GaCuBa (P4/nmm)
functional: DFT (PBEsol)
remark: doubtful
mass density: 5.838 g/cc
unit cell dimension c: 8.115 Å

Hg₂MgTe₃ (Cmc2₁)
functional: PET-OMAD-S (machine-learned potential)
formation enthalpy: -0.4 eV atom⁻¹

Al₃GaBAs₅ (R3m), +1.5% (0001) biaxial strain
functional: r2SCAN meta-GGA
remark: without LO-TO splitting
highest optical phonon frequency at Γ: 629 cm⁻¹

AgCu₃Nb₆ (Amm2)
functional: BLYP
DOS within ~0.2 eV of EF: 0.629 states/eV per atom

CuAuZr (I4mm)
functional: MS-B86bl
V/N: 17 Å3/atom

In₂CoSr (Cmcm)
functional: rev-vdW-DF2
DOS within ~0.4 eV of EF: 0.938 states/eV per atom

BaMgGa2Al (I-4m2)
functional: HSE06 hybrid DFT
remark: without LO-TO splitting
highest optical phonon frequency at Γ: 237 cm⁻¹

SiGe₇ (P4̄m2)
functional: HSE06 hybrid DFT
calculated direct gap Eg,dir: 1.103 eV

BiSrAsO₆ (P312)
functional: DFT (PBEsol)
remark: without LO-TO splitting
highest optical phonon frequency at Γ: 643 cm⁻¹

HfAl₂PbSe₆ (R3̄)
functional: DD-r2SCANH
calculated energy gap: 2.3 eV

AgLaSrGe (F4̄3m)
functional: DFT (PBEsol)
electron-phonon resistivity at 300 K: 22 μΩ·cm

Al₂Zn₂Y (I4/mmm)
functional: r2SCAN+rVV10
formation enthalpy: -0.5 eV atom⁻¹